First-principles data

LaPd2SbP (P4/nmm) by r2SCAN meta-GGA → formation energy -1.04 eV per atom
HfZrNi2Cu2Al2 (P3m1), superlattice with 1/1 periodicity by PET-OMat-S (machine-learned potential) → isotropic shear modulus μ (Hill approximation) 63.74 GPa, E_VRH 165.3 GPa, highest Γ-point phonon frequency of the simulation cell 330.8 cm-1, isotropic Poisson ratio (VRH) 0.296, longitudinal sound velocity vl (polycrystalline) 5.282 km/s, transverse elastic wave velocity in the polycrystal 2.841 km/s
K2ZrTiO6 (potassium zirconium titanium oxide) (Cm), superlattice with 1/1 periodicity by HSE06 hybrid DFT (remark: doubtful) → hole effective mass (harmonic mean over directions) 4.753 m₀
SrAuP (strontium gold phosphide) (I-4m2) by optPBE-vdW (remark: doubtful: it includes the strain energy of another functional's geometry) → formation energy -0.88 eV per atom
MoWAg2CuAl3 (Pm), superlattice with 2/2 periodicity by r2SCAN meta-GGA → mean atomic volume 15.1 Å^3/atom
NbMoS4 (R3m), 1 + 1 superlattice by rVV10 → density of states within about 0.4 eV of the Fermi energy 0.393 states/eV per atom
PdTeSe (P3m1), superlattice with 1/1 periodicity by r2SCAN+D3(BJ) → incompressibility 67 GPa
CsKCAs2 (Cm), superlattice with 3/3 periodicity by DFT-LDA (remark: doubtful) → hole effective mass (harmonic mean over directions) 1.091 m₀
Co4Mn2GaSi (P4/nmm), 2 + 2 superlattice by GGA-PBEsol → density of states within about 0.4 eV of the Fermi energy 0.479 states/eV per atom, electron spin polarization in an energy window around EF 68.53 %, highest spin magnetic moment among all atomic sites 2.826 μ_B
LaFeC2 (Cc) by GGA-PBEsol → average distance d_avg from La to the 14 nearest atoms 2.879 Å
LaFI2, sheet, bilayer, 180° twist, I on top of La by PET-MAD-S 1.6+D3(BJ) (machine-learned potential) → bilayer binding energy 0.224 J m-2
intermetallic Ni2ZrTi (Pm), superlattice with 3/3 periodicity by EAM (force field) (remark: doubtful: it relaxed to a cell whose proportions differ from the given one's by over 8%) → mean atomic volume 15.0 Å^3/atom